Formula	Space group	Functional	Remark	Energy of mixing ΔE_mix (reference states: Cs3AuC4N4 and Rb3AuC4N4, both in space group R3c) [meV per atom]
Au2Rb5CsC8N8	#1	r²SCAN	doubtful: the cell and its end members may not have kept one structure	1.218